With r2SCAN+rVV10, we obtain for the reaction B-O + H2 → B-H + H-O of one molecule with one B-O bond in BSG dielectric containing four boron atoms per 15 silicon atoms (represented by Si30B8O72) (at a representative 1.37 Å B–O bond, attacked B coordinated by 3 O, leaving O by 1 B and 1 Si, B–O–Si angle 118°) (remark: the glass is a bond-switching model; the attacked bond doesn't fully break) a ZPE of the transition state minus that of the free gas and the empty glass of 0.16 eV and a zero-point contribution to the energy of reaction (referenced to the isolated molecule and pristine glass) of 0.29 eV.

With r²SCAN, we obtain for migration of the P interstitial in titanium monosilicide [Pnma] (highest-energy transition state of 3D migration, P with 3 Si and 3 Ti neighbors, host Ti off-site) a shortest P-Si interatomic distance of 2.11 angstrom, a shortest P-Ti interatomic distance of 2.16 angstrom, a P–vacancy distance (vacancy on the nearest ideal Ti site) of 1.40 angstrom and a P jump distance of 2.92 angstrom.

Calculations on Fe substituting for Pt at the (111) coherent twin boundary in platinum [Fm-3m] with r²SCAN yield a net atomic charge of Fe from Bader analysis, site nearest the fault plane of 1.06 e, a d_min(Fe–X) at the site nearest the fault plane, X = any neighboring atom of 2.744 angstrom, a Bader charge on Fe in the bulk-like region far from the fault of 1.06 e, a nearest-neighbor distance of Fe far from the fault of 2.732 angstrom and a relaxation volume at a bulk-like site far from the fault plane of -2.2 Å^3.

Calculations on CH2CHCH2_ads → CH2CHCH_ads + H_ads on aluminum-terminated Ni2Al3(10-11) with harmonic transition-state theory on optB88-vdW//rev-vdW-DF2 (remark: the same calculation in rev-vdW-DF2 missed its lab check on barriers) yield a log10(kf/s⁻¹) at 200 °C of 1.0, a log10(kf/s⁻¹) at 300 °C of 3.2, a log10(kf/s⁻¹) at 400 °C of 4.8 and a log10(k_rev/s⁻¹) at 300 °C, per site at unit coverages of 3.2.

With RPBE at r2SCAN's lattice, we obtain for a defect pair of a Cd-on-Ga substitution and a Be interstitial defect in gallium nitride (charge +1, C1 but nearly Cs symmetry, local vibrational mode: the 3rd highest of 7, in a phonon gap) (remark: its lab check passed, but had no case like this) a harmonic vibrational frequency of 504 cm⁻¹.

Calculations on perovskite SrZrO3 containing 1 Sr vacancy and 2 interstitial H per 8 formula units (configuration: lowest-energy found, stress: none, space group: Pm, axes: pseudocubic (a ≤ b ≤ c)) with LDA (remark: the same calculation in r2SCAN+rVV10 missed its lab check; the cell is polar, so this may be a frozen ferroelectric's response) yield a soft-mode frequency (E ∥ a) of 86 cm⁻¹, an ω_soft (E ∥ b) of 220 cm⁻¹, a soft phonon frequency for polarization along c of 76 cm⁻¹, a soft-mode fraction of the ionic dielectric tensor component ε_ion,aa of 0.16, a soft-mode dielectric strength normalised to the sum over all polar phonons (E ∥ b) of 0.13 and a soft-mode fraction of the ionic dielectric constant along c of 0.10.

With r²SCAN, we obtain for Si-doped AlP (F-43m, 7.6×10²⁰ cm⁻³, 3.12% of Al sites substituted) (periodic dopants in the neutral charge state, lattice vectors of the r2SCAN-relaxed undoped host) (remark: the same calculation in HSE06 missed its lab check) a spin–orbit coupling (SOC) correction to the optical mass for rigid-band filling of the pure host to the same electron density of 0.0 %.

With transition-state theory with Eckart tunneling on r2SCAN-D4//ωB97X-D3(BJ), we obtain for the vapor-phase oxidative addition (OA) step Mo(CO)5 + HBr → MoHBr(CO)5 (remark: the same calculation in ωB97M-V missed its lab check on rates; part of the path wasn't followed, so the barrier may be higher; overstated, as the saddle lies below the reactants; may be far slower at low pressure) a log10(k∞/cm³ molecule⁻¹ s⁻¹) at 100 °C of -9.6, a log10(k∞/cm³ molecule⁻¹ s⁻¹) at 200 °C of -9.6, a log10(k∞/cm³ molecule⁻¹ s⁻¹) at 300 °C of -9.8 and a log10(k∞/cm³ molecule⁻¹ s⁻¹) at 400 °C of -10.1.

With PBEsol on HSE06 geometries, we obtain for Lu on Hf's site next to Sc on Hf's site in monoclinic HfO2 [P21/c] (charge -1, spin 1/2, about C1 symmetry, nucleus: Lu with 7 O at 2.14 to 2.33 Å, part of the defect, 2.24 Å from the atom with the most spin) (remark: this charge is never the stable one; the isotropic part lacks core polarization) an isotropic hyperfine constant a_iso of lutetium-175 of -21.8 MHz and an anisotropic ¹⁷⁵Lu hyperfine constant b (A∥ = a + 2b) of 1.00 MHz.

Calculations on the reaction O2 → O* + O* (dissociative adsorption) on pristine Cu(111) surface (0.88 nm² surface cell) with r2SCAN+rVV10 yield a zero-point energy correction to the activation energy from the adsorbed state of -0.04 eV, a ZPE correction to the transition state energy, referenced to the separated reactants of 0.00 eV, a change in zero-point energy on adsorption, before reaction of 0.03 eV and a zero-point vibrational energy (ZPVE) correction to the reaction energy of the product relative to the separated reactants of 0.05 eV.

Calculations on a defect pair of a Na-on-Sr substitution and a H interstitial defect in antiferrodistortive STO (charge 0, C1 but nearly Cs symmetry, local vibrational mode: the only one, mainly a stretch of O-H) with r²SCAN (remark: the perfect host has unstable modes in r2SCAN) yield a harmonic vibrational frequency of 3744 cm⁻¹, an ω_harm (defect H → D) of 2723 cm⁻¹ and a ¹⁸O-labelled mode wavenumber in the harmonic approximation (label replacing one ¹⁶O at 0.96 Å from the H of the defect) of 3733 cm⁻¹.

With HSE06 + one-dimensional multiphonon theory, we obtain for a defect pair of a Be-on-Ga substitution and a vacant Ga site in gallium arsenide (M_tot = 3 μ_B at q = -1, M_tot = 2 μ_B at q = -2, metastable state at q = -1) (remark: the spin is unsure; the pair isn't bound at some charges; from an extrapolated curve; near or past the s-wave limit, so it only shows fast capture; such values missed their lab check badly, and real capture can be far faster) a direct multiphonon hole capture cross-section at 300 K, charge state -2 of 3.8e-14 cm², a direct multiphonon hole capture cross-section at 450 K, charge state -2 of 6.7e-14 cm², a hole trapping coefficient at 300 K via direct multiphonon emission, trap charge state -2 prior to capture of 5.9e-07 cm³/s and a local Arrhenius activation energy of the cross-section for capturing a hole at charge -2, near 300 K of 0.04 eV.